First-principles data

formula  space group  case  theory  remark  result
Ti2N  P42/mnm  interstitial Cl, another low site, Cl next to 6 Ti and 2 N, 1.77 Å from the nearest ideal Ti site  r²SCAN+rVV10 on rescaled r²SCAN geometries  not checked against measurements; the lowest interstitial has a host atom off its site, which may take a high barrier to reach  energy above the r2SCAN most stable configuration, 6-fold Ti-coordinated Cl with host N shifted from its lattice positions, ZPE not included 0.08 eV
NbC  Fm-3m  interstitial F, another low site, F takes a site of C and pushes that atom out, F next to 6 Nb and 4 C, host C displaced off the lattice sites, 0.42 Å from the nearest ideal C site  r²SCAN  not checked against measurements  relative energy E_rel with respect to the site most favoured by r2SCAN (F with 6 Nb and 4 C neighbours, host C pushed off its lattice site, no zero-point correction) 0.07 eV
Pd2Si  P-62m  B_i center, other low-energy configuration (not the ground-state site), B next to 6 Pd and 2 Si, Si host atoms pushed off lattice sites, d = 1.06 Å to nearest ideal Si site  PBEsol on rescaled r²SCAN geometries  not checked against measurements  E − E_ref (no ZPE, ref. = most stable site in r2SCAN, with B adjacent to 2 Si + 3 Pd) 0.07 eV
TaN  P-62m  interstitial P, another low site, P takes a site of N and pushes that atom out, P next to 5 Ta and 3 N, host N displaced off the lattice sites, 0.19 Å from the nearest ideal N site  RPBE on rescaled r²SCAN geometries  not checked against measurements; the small cell strains the interstitial, raising its energy  relative energy above the r2SCAN lowest-energy site, where P has 5 N and 5 Ta nearest neighbors and host N atoms are relaxed off their lattice sites, no ZPE 0.13 eV
V2N  P-31m  O_i center, another low-energy site, O coordinated by 6 V and 1 N, host N displaced off its lattice sites, 1.89 Å from the nearest ideal V site  r²SCAN+rVV10 on rescaled r²SCAN geometries  not checked against measurements  E − E_ref (no ZPE, ref. = most stable site in r2SCAN, with O adjacent to 6 V + 2 N) 0.07 eV
Ta2N  P-31m  B_i center, another low-energy site, B coordinated by 6 Ta and 1 N, host N displaced off its lattice sites, 2.09 Å from the nearest ideal Ta site  r²SCAN+rVV10 on rescaled r²SCAN geometries  not checked against measurements; the lowest interstitial has a host atom off its site, which may take a high barrier to reach  energy above the r2SCAN most stable configuration, 6-fold Ta-coordinated B with host N shifted from its lattice positions, ZPE not included 0.07 eV
Ta2C  P-3m1  B_i center, competing low-energy geometry, B_C plus the kicked-out C in an off-lattice position, B coordination: 6 Ta + 1 C, d(B–nearest ideal C site) = 0.11 Å  r²SCAN+rVV10 on rescaled r²SCAN geometries  not checked against measurements  E − E_ref (no ZPE, ref. = most stable site in r2SCAN, with B adjacent to 6 Ta + 2 C) 0.01 eV
Cu  Fm-3m  interstitial Br, another low site, Br next to 7 Cu, 1.57 Å from the nearest ideal Cu site  r²SCAN+rVV10 on rescaled r²SCAN geometries  not checked against measurements; the small cell strains the interstitial, raising its energy  E − E_min, E_min being r2SCAN's most stable Br site (6 Cu neighbours, host Cu off its ideal sites), without zero-point correction 0.06 eV